Simulation summary

amorphous In-Ga-Zn oxide (In:Ga:Zn = 3:1:2), O atom (bonded to 3 In; 2.68 Å from the defect) at interstitial H (charge -1; as H on metal; nearest metals Ga at 1.6 Å, In at 2.2 Å, Zn at 3.2 Å, Zn at 3.3 Å and Zn at 3.3 Å) | r²SCAN (remark: such values missed their lab check; a learned potential made the glass; usually not the lowest form at this charge) | quadrupole coupling C_Q of ¹⁷O 5.29 MHz | field-gradient asymmetry η 0.58
Si–O bond cleavage in Si(OSiH₃)(OH)₂-OSiH₃ (a cluster model of SiO₂) by HCl in aqueous solution, with 3 extra water molecules treated explicitly, 1 mol L⁻¹ preassembled etchant, via an associative pathway | PBE0-D3(BJ)/SMD//B3LYP-D4 (remark: this method missed its lab check) | Gibbs energy of the reactant complex relative to the separated reactants (25 °C) 9.5 kJ/mol | Gibbs energy of the intermediate relative to the separated reactants (adduct, 25 °C) 85.0 kJ/mol | Gibbs energy of the second transition state relative to the separated reactants (Si-O breaks, 25 °C) 93.3 kJ/mol | Gibbs energy of the product complex relative to the separated reactants (25 °C) 59.3 kJ/mol
heavily indium-doped Si₃Ge (P-4m2) with 4.17% silicon-site substitution (1.5×10²¹ cm⁻³), ordered alloy, periodic array of neutral dopants, site beside 2 Si and 2 Ge, at the undoped r2SCAN lattice, site symmetry mm2, no spin-orbit coupling | TASK on r2SCAN geometries (remark: the same calculation in HSE06 missed its lab check; another form is close in energy, and other methods may prefer it; the mass is rough, as the band is strongly mixed) | optical effective mass of the holes 0.349 m_e | unscreened plasma energy 2.44 eV
pair of neutral Ga and Tc atoms in vacuum, spin treatment: unrestricted, state: lowest found | scalar-relativistic CCSD(T) (remark: unlike r2SCAN's) | net number of unpaired spins (0.3 Å apart) 0.00 | net number of unpaired spins (0.45 Å apart) 0.00 | net number of unpaired spins (1.3 Å apart) 0.00 | net number of unpaired spins (1.5 Å apart) 2